Computed values

WC+SOC run on orthorhombic Ta2WGe6 in C222, #21, -4.5% strain along the [100] axis, no transverse cell relaxation finished: electronic DOS in a window of about ±0.2 eV centered on the Fermi energy = 0.312 states/eV per atom
PBEsol run on Cu6ZnGe in P-6m2 finished: electronic DOS in a window of about ±0.2 eV centered on the Fermi energy = 0.304 states/eV per atom
PBEsol run on monoclinic MgZnW2O8 in P2, #3, +1% strain along the [001] axis, no transverse cell relaxation finished: mean distance to the closest neighbouring atom = 1.885 Å, distance from magnesium to the closest atom in its first coordination shell = 2.075 Å, distance from Mg to its farthest first-shell neighbor = 2.140 Å
PW91 run on hexagonal CoCuIn in P6_3/mmc, #194 finished: calculated energy gap = 0.00 eV